thermal ALD of Cu on Cu(111) from Cu(acac)2, then CH3CH2OH, doses: 10 Pa for 2 s then 100 Pa for 10 s, with 5 s purges, acac: acetylacetonate / a mean-field microkinetic model on optB88-vdW//rev-vdW-DF2 (worse than guessing on published processes) (remark: this model missed its lab check; the precursor already loosens a ligand as it lands; the model has no sink for the precursor's carbon, so any that stays limits growth) / minimum temperature of the ALD window, scanned from 50 to 400 °C 50 °C
thermal Ru ALD on the Ru(10-11) surface with bis(cyclopentadienyl)ruthenium as precursor and O<sub>2</sub> followed by H<sub>2</sub> as co-reactants, doses: 10 Pa for 2 s then 100 Pa for 10 s then 100 Pa for 10 s, with 5 s purges / a mean-field microkinetic model on rev-vdW-DF2 (worse than guessing on published processes) (remark: this model missed its lab check; the model has no sink for the precursor's carbon, so any that stays limits growth; rests on which adsorbates are assumed to crowd each other; the precursor may go on decomposing, so the real window may end far lower; the film may be impure; the window has gaps) / minimum temperature of the ALD window, scanned from 50 to 400 °C 175 °C
thermal atomic layer deposition of MoSi<sub>2</sub> from MoF<sub>5</sub> followed by Si<sub>2</sub>Cl<sub>6</sub> and then H<sub>2</sub> on the Mo/Si-terminated (110) surface of tetragonal MoSi<sub>2</sub>, doses: 10 Pa for 2 s then 100 Pa for 10 s then 100 Pa for 10 s, with 5 s purges / a mean-field microkinetic model on optB88-vdW//rev-vdW-DF2 (worse than guessing on published processes) (remark: this model missed its lab check; growth from the precursor alone may be false; some by-products' volatility is assumed; a dose's limit may be the assumed depth at some temperatures) / minimum temperature of the ALD window, scanned from 50 to 400 °C 50 °C / maximum ALD window temperature in a 50–400 °C scan 400 °C
Ir thermal ALD process Ir(CH<sub>2</sub>CHCH<sub>2</sub>)(CO)<sub>3</sub>/O<sub>2</sub>/H<sub>2</sub> on Ir(100), doses: 10 Pa for 2 s then 100 Pa for 10 s then 100 Pa for 10 s, with 5 s purges / a mean-field microkinetic model on rev-vdW-DF2 (worse than guessing on published processes) (remark: this model missed its lab check; the precursor already loosens a ligand as it lands; the model has no sink for the precursor's carbon, so any that stays limits growth; the precursor may go on decomposing, so the real window may end far lower; the film may be impure; the window has gaps) / minimum temperature of the ALD window, scanned from 50 to 400 °C 50 °C
thermal ALD of Ni on Ni(111) from Ni(acac)2, then N2H4, doses: 10 Pa for 2 s then 100 Pa for 10 s, with 5 s purges, acac: acetylacetonate / a mean-field microkinetic model on rev-vdW-DF2 (worse than guessing on published processes) (remark: this model missed its lab check; may miss an oxide, with no Hubbard U; the model has no sink for the precursor's carbon, so any that stays limits growth; saturation is unsure, as dense layers rebuild the surface; the precursor may go on decomposing, so the real window may end far lower; the film may be impure) / minimum temperature of the ALD window, scanned from 50 to 400 °C 300 °C
thermal ALD of TiSi onto the Si-terminated TiSi(210) substrate (b < c < a axis convention) with an Ti(N(CH<sub>3</sub>)<sub>2</sub>)4 → SiHCl<sub>3</sub> → H<sub>2</sub> cycle, doses: 10 Pa for 2 s then 100 Pa for 10 s then 100 Pa for 10 s, with 5 s purges / a mean-field microkinetic model on rev-vdW-DF2 (worse than guessing on published processes) (remark: this model missed its lab check; growth from the precursor alone may be false; the model has no sink for the precursor's carbon, so any that stays limits growth; some by-products' volatility is assumed; whether it grows is reversed if a metal atom can join or leave the film with one halogen; saturation is unsure, as dense layers rebuild the surface; rests on which adsorbates are assumed to crowd each other; the precursor may go on decomposing, so the real window may end far lower; the film may be impure; a dose's limit may be the assumed depth at some temperatures; near this end, the deposit may be partly another silicide or the metal) / minimum temperature of the ALD window, scanned from 50 to 400 °C 300 °C
thermal ALD of W on W(110) from WH2Cp2, then O2, then CH3OH, doses: 10 Pa for 2 s then 100 Pa for 10 s then 100 Pa for 10 s, with 5 s purges / a mean-field microkinetic model on rev-vdW-DF2 (worse than guessing on published processes) (remark: this model missed its lab check; the precursor already loosens a ligand as it lands; the model has no sink for the precursor's carbon, so any that stays limits growth; saturation is unsure, as dense layers rebuild the surface; rests on which adsorbates are assumed to crowd each other; the precursor may go on decomposing, so the real window may end far lower; the film may be impure) / minimum temperature of the ALD window, scanned from 50 to 400 °C 125 °C